According to HISS, magnesium replacing gallium paired with a missing gallium atom (Mg_Ga–v_Ga) in β-Ga2O3 [C2/m] (first Ga site 4-coordinate by O, mean 1.84 Å, second Ga site 4-coordinate by O, mean 1.84 Å, spin-only moments 2 μB (charge +2) and 1 μB (charge +1)) (remark: the same atoms are lower as another defect; from an extrapolated curve; such barriers missed their lab check, and real ones can be far lower) has a classical electron capture barrier at charge +2 from the configuration coordinate diagram of 1.14 eV.

At the HISS level, palladium replacing titanium (Pd_Ti) in rutile (O2Ti) (M_tot = 2 μ_B at q = +2, M_tot = 1 μ_B at q = +1) (remark: the same atoms are lower as another defect; depends on the cell's size; such barriers missed their lab check, and real ones can be far lower) shows a classical electron capture barrier at charge +2 from the configuration coordinate diagram of 1.53 eV.

At the DFT-r2SCAN level, a silicon antisite on the carbon site paired with a missing carbon atom (Si_C–v_C) in 4H-CSi (kk configuration on C sites, total magnetic moment 1 μ_B for q = -1 and 0 μ_B for q = -2) (remark: the same atoms are lower as another defect; it has rearranged away from the named sites; the carrier changes its orbital on the way; one vibration describes it poorly; such barriers missed their lab check, and real ones can be far lower) shows a classical electron capture barrier at charge -1 from the configuration coordinate diagram of 0.38 eV, a Marcus activation energy for electron capture by the defect in charge state -1 of 0.07 eV and a Marcus-theory energy barrier to hole capture, initial charge -2 of 1.44 eV.

According to DFT-r2SCAN, gold replacing zirconium (Au_Zr) in monoclinic O2Zr [P21/c] (M_tot = 1 μ_B at q = 0, M_tot = 0 μ_B at q = -1) (remark: one charge is never the lowest (negative U); from an extrapolated curve; such barriers missed their lab check, and real ones can be far lower) has a classical electron capture barrier at charge 0 from the configuration coordinate diagram of 1.03 eV and a Marcus activation energy for electron capture by the defect in charge state 0 of 1.50 eV.

At the DFT-r2SCAN level, Pd on Ge's site in rutile GeO2 [P42/mnm] (net spin 0 μB at charge 0 and 1 μB at charge -1) (remark: such barriers missed their lab check, and real ones can be far lower) shows a classical electron capture barrier at charge 0 from the configuration coordinate diagram of 0.12 eV, a Marcus activation energy for electron capture by the defect in charge state 0 of 0.12 eV, a classical thermal barrier for hole capture from the 1D configuration-coordinate model, starting charge state -1 of 0.48 eV and a Marcus-theory energy barrier to hole capture, initial charge -1 of 0.41 eV.

According to DD-r2SCAN, substitutional platinum paired with the carbon interstitial (Pt_Si–C_i) in Si (net spin moment: 0 μB for charge 0, 1 μB for charge -1, metastable defect configuration for charge -1) (remark: the same atoms are lower as another defect; the spin is unsure; from an extrapolated curve; such barriers missed their lab check, and real ones can be far lower) has a classical electron capture barrier at charge 0 from the configuration coordinate diagram of 0.61 eV.

At the HISS level, a vacancy of Hf in HfZrO4 [Pc] (net spin 1 μB at charge -1 and 0 μB at charge -2) (remark: the host also self-traps holes; from an extrapolated curve; such barriers missed their lab check, and real ones can be far lower) shows a classical thermal barrier for hole capture from the 1D configuration-coordinate model, starting charge state -2 of 0.10 eV.

At the DD-r2SCAN level, titanium replacing hafnium paired with the nitrogen interstitial (Ti_Hf–N_i) in monoclinic HfO2 (net spin moment: 0 μB for charge -1, 1 μB for charge -2, metastable defect configuration for charge -2) (remark: one charge is never the lowest (negative U); one vibration describes it poorly; such barriers missed their lab check, and real ones can be far lower) shows a classical electron capture barrier at charge -1 from the configuration coordinate diagram of 0.43 eV and a Marcus activation energy for electron capture by the defect in charge state -1 of 0.20 eV.

At the DD-r2SCAN level, carbon replacing oxygen paired with the hydrogen interstitial (C_O–H_i) in bixbyite In2O3 [Ia-3] (M_tot = 1 μ_B at q = 0, M_tot = 0 μ_B at q = -1) (remark: one charge is never the lowest (negative U); the carrier changes its orbital on the way; the host also self-traps holes; from an extrapolated curve; such barriers missed their lab check, and real ones can be far lower) shows a classical thermal barrier for hole capture from the 1D configuration-coordinate model, starting charge state -1 of 1.83 eV.